- beta-gallia, cobalt interstitial: DD-RSH-CAM (remark: further charges may be stable) zero-phonon line for electron capture in charge state +3 3.53 eV, dFC (electron capture, initial charge state +3) 1.21 eV, mean phonon energy ħω for electron capture at q = +3 80 meV, lower-bound Huang-Rhys factor for capture of an electron by the defect with charge +3 15.1, classical nonradiative multiphonon (NMP) barrier for electron capture in charge state +3 1.11 eV, photoluminescence peak energy for radiative recombination of a conduction-band electron with the defect in charge state +3 2.32 eV
- boron subarsenide (B₆As), tin on the arsenic site: r2SCAN with HSE06 band edges (remark: further charges may be stable) zero-phonon line for electron capture in charge state 0 2.13 eV, dFC (electron capture, initial charge state 0) 0.19 eV, mean phonon energy ħω for electron capture at q = 0 92 meV, lower-bound Huang-Rhys factor for capture of an electron by the defect with charge 0 2.1, classical nonradiative multiphonon (NMP) barrier for electron capture in charge state 0 4.89 eV, photoluminescence peak energy for radiative recombination of a conduction-band electron with the defect in charge state 0 1.94 eV
- CoSbS (cobalt sulfoantimonide) (space group Pbca, No. 61), nitrogen on the sulfur site: r2SCAN with HSE06 band edges zero-phonon line for electron capture in charge state 0 0.54 eV, dFC (electron capture, initial charge state 0) 0.31 eV, mean phonon energy ħω for electron capture at q = 0 31 meV, lower-bound Huang-Rhys factor for capture of an electron by the defect with charge 0 10.0, classical nonradiative multiphonon (NMP) barrier for electron capture in charge state 0 0.04 eV
- SrCaF₄ (space group R3̄m, No. 166), strontium vacancy: r2SCAN with HSE06 band edges (remark: further charges may be stable) zero-phonon line for electron capture in charge state -1 7.19 eV, dFC (electron capture, initial charge state -1) 3.61 eV, mean phonon energy ħω for electron capture at q = -1 46 meV, lower-bound Huang-Rhys factor for capture of an electron by the defect with charge -1 79.0, classical nonradiative multiphonon (NMP) barrier for electron capture in charge state -1 0.89 eV, photoluminescence peak energy for radiative recombination of a conduction-band electron with the defect in charge state -1 3.58 eV
- Cu2MgSiTe3S (space group Cm), Te vacancy, site 2a at 0.63 0 0.2: r2SCAN+rVV10 with HSE06 band edges (remark: further charges may be stable) zero-phonon line for electron capture in charge state +2 1.47 eV, dFC (electron capture, initial charge state +2) 0.54 eV, mean phonon energy ħω for electron capture at q = +2 13 meV, lower-bound Huang-Rhys factor for capture of an electron by the defect with charge +2 40.1, classical nonradiative multiphonon (NMP) barrier for electron capture in charge state +2 0.40 eV, photoluminescence peak energy for radiative recombination of a conduction-band electron with the defect in charge state +2 0.93 eV
- columbite-type magnesium metavanadate, aluminum on the magnesium site: r2SCAN with HSE06 band edges (remark: further charges may be stable) E_ZPL (hole capture, initial charge 0) 2.88 eV, structural relaxation energy after a defect of charge 0 captures a hole 0.66 eV, mean phonon energy ħω for hole capture at q = 0 79 meV, lower-bound estimate of the Huang–Rhys parameter S for hole trapping in charge state 0 8.3, classical activation barrier to radiationless hole capture at a centre of charge 0 1.88 eV, vertical emission energy for radiative hole capture by the 0 state 2.23 eV
- Al₄C₂SeS (space group I4̄, No. 82), selenium vacancy: r2SCAN with HSE06 band edges (remark: further charges may be stable) E_ZPL (hole capture, initial charge +1) 1.31 eV, structural relaxation energy after a defect of charge +1 captures a hole 0.60 eV, mean phonon energy ħω for hole capture at q = +1 42 meV, lower-bound estimate of the Huang–Rhys parameter S for hole trapping in charge state +1 14.3, classical activation barrier to radiationless hole capture at a centre of charge +1 0.21 eV, vertical emission energy for radiative hole capture by the +1 state 0.71 eV
- ScSbTe3 (space group Pnma), Te vacancy, site 4c at 0.29 0.25 0.21: r2SCAN+rVV10 with HSE06 band edges (remark: further charges may be stable) zero-phonon line for electron capture in charge state 0 0.61 eV, dFC (electron capture, initial charge state 0) 0.24 eV, mean phonon energy ħω for electron capture at q = 0 12 meV, lower-bound Huang-Rhys factor for capture of an electron by the defect with charge 0 20.0, classical nonradiative multiphonon (NMP) barrier for electron capture in charge state 0 0.15 eV, photoluminescence peak energy for radiative recombination of a conduction-band electron with the defect in charge state 0 0.37 eV